## Sr2ScMoO6 [P21/c]
DFT-r2SCAN results
density ρ: 5.32 g/cm³
formation energy with respect to competing phases: -19 meV atom⁻¹
E_coh: 6.13 eV per atom
total DOS at the Fermi energy: 0.29 per eV per atom

## Bi4O7 [P-1], temperature: 300, grain: 20
Boltzmann equation in PET-MAD, on a structure that the potential relaxed and DFT didn't results
mean LTC at 300 K (phonon Boltzmann equation, machine-learned force field): 1.04 W/(m·K)
phonon thermal conductivity in the direction of highest conductivity at 300 K from Boltzmann transport calculations with an ML potential: 1.34 W/(m·K)
Boltzmann-transport lattice thermal conductivity κ_l along the poorest-conducting direction at 300 K from a machine-learned force field: 0.77 W/(m·K)
highest-to-lowest directional ratio of lattice thermal conductivity κ_l at 300 K obtained by solving the BTE with a machine learning potential (MLP): 1.75
average lattice thermal conductivity without isotope scattering at 300 K from the Boltzmann transport equation with a machine-learned interatomic potential: 1.04 W/(m·K)
mean relative phonon linewidth at 300 K (BTE, machine-learning potential): 6.90 %

## Hf3Ir [I-42m, tetragonal]
DFT-r2SCAN results
spin polarization P of the electric current (P < 0 for minority spin): -1 %
minimum plasma frequency over all directions: 1.56 eV
plasma frequency maximized over polarization directions: 2.18 eV
resistivity–mean free path product: 26.6 10⁻¹⁶ Ω m²
resistivity × electron MFP, best axis: 18.7 10⁻¹⁶ Ω m²
worst-axis ρλ product: 33.8 10⁻¹⁶ Ω m²

## wurtzite-derived Zn2PN3
DFT-r2SCAN results
lattice thermal conductivity along the most conductive direction at 300 K (BTE, r2SCAN): 33.59 W/(m·K)
relative increase in r²SCAN κ_lat at T = 300 K on removing phonon-isotope scattering: 4.7 %

## orthorhombic PdSe2 [Pbca, orthorhombic]
Meep, on r²SCAN+rVV10 results
wire grid polarizer contrast ratio at 365 nm: 26.1 dB
wire-grid polarizer transmittance at 365 nm: 65 %

## Ti2AsTe2 [R-3m, rhombohedral]
DFT-r2SCAN results
net magnetization: 0.00 μ_B/atom

## AgZn3 [P6_3/mmc, hexagonal]
DFT-r2SCAN results
net magnetization: 0.00 μ_B/atom

## NaGd2Se3 [C2/m, monoclinic]
DFT-r2SCAN results
volume: 25.2 Å^3/atom

## CaNi2Al [P6_3/mmc, hexagonal]
r²SCAN, Reuss's bound at 300 K results
Reuss bulk modulus K_R at 300 K (r2SCAN): 63.5 GPa

## CaSnI4 [P2/m, monoclinic]
Meep, on r²SCAN with the gap of HSE06 results
wire grid polarizer contrast ratio at 248 nm: 34.4 dB
wire-grid polarizer transmittance at 248 nm: 44 %

## Li2PdO3 [C2/m], (131) surface
DFT-r2SCAN results
E_surf: 1.30 J m-2

## K2ZnS2(130) slab [Ibam, orthorhombic]
DFT-r2SCAN results
E_surf: 0.30 J m-2